First-principles data

| Formula | Symmetry | Method | Result |
|---|---|---|---|
| C1 Ga2 Ti6 | P4/mmm, tetragonal | PET-MAD-S 1.6 (machine-learned potential) | VRH shear modulus G 53.01 GPa; polycrystalline Young's modulus (Hill) 139.1 GPa; single-crystal elastic constant C11 222.0 GPa; single-crystal elastic constant C12 95.92 GPa; single-crystal elastic constant C13 89.59 GPa; single-crystal elastic constant C33 142.5 GPa |
| Ge3 N8 Sn1 Zn4 | P1, triclinic | PET-MAD-S 1.6 (machine-learned potential) | VRH shear modulus G 92.60 GPa; polycrystalline Young's modulus (Hill) 235.0 GPa; maximum phonon frequency at Γ (simulation cell) 754.7 1/cm; enthalpy of mixing ΔH_mix from the Pna21 end members ZnGeN₂ and ZnSnN₂ 11.78 meV/atom; ν_VRH 0.269; polycrystalline longitudinal sound velocity 6.867 km/s |
| Cu1 Ru2 Ti3 | P4/mmm, tetragonal | PET-MAD-S 1.6 (machine-learned potential) | VRH shear modulus G 68.16 GPa; polycrystalline Young's modulus (Hill) 175.7 GPa; single-crystal elastic constant C11 249.5 GPa; single-crystal elastic constant C12 84.89 GPa; single-crystal elastic constant C13 96.96 GPa; single-crystal elastic constant C33 196.9 GPa |
| Ge1 Hf1 S2 | R3̄m, rhombohedral | PET-OMat-S (machine-learned potential) | VRH shear modulus G 30.25 GPa; polycrystalline Young's modulus (Hill) 76.86 GPa; single-crystal elastic constant C11 104.3 GPa; single-crystal elastic constant C12 37.41 GPa; single-crystal elastic constant C13 19.51 GPa; single-crystal elastic constant C33 142.0 GPa |
| Cd1 S3 Te1 Zn3 | P3m1, trigonal | DFT (PBEsol) | VRH shear modulus G 25.06 GPa; polycrystalline Young's modulus (Hill) 66.44 GPa; single-crystal elastic constant C11 97.01 GPa; single-crystal elastic constant C12 47.12 GPa; single-crystal elastic constant C13 40.76 GPa |
| CaZrPt2 | P4/mmm | SevenNet-l3i5 (machine-learned potential) | VRH shear modulus G 32.61 GPa; polycrystalline Young's modulus (Hill) 88.46 GPa; single-crystal elastic constant C11 149.9 GPa; single-crystal elastic constant C12 84.10 GPa; single-crystal elastic constant C13 73.84 GPa; single-crystal elastic constant C33 161.1 GPa |
| HfVB2 | Amm2 | PET-OMAD-S (machine-learned potential) | VRH shear modulus G 167.7 GPa; polycrystalline Young's modulus (Hill) 396.7 GPa; ν_VRH 0.183; polycrystalline longitudinal sound velocity 6.695 km/s; S-wave velocity of the polycrystalline material 4.171 km/s; Debye temperature derived from elastic moduli 618.8 K |
| Al1 Ni2 Pd1 | P4/mmm, tetragonal | EAM (force field) | VRH shear modulus G 35.75 GPa; polycrystalline Young's modulus (Hill) 95.86 GPa; single-crystal elastic constant C11 128.3 GPa; single-crystal elastic constant C12 78.65 GPa; single-crystal elastic constant C13 91.19 GPa; single-crystal elastic constant C33 124.5 GPa |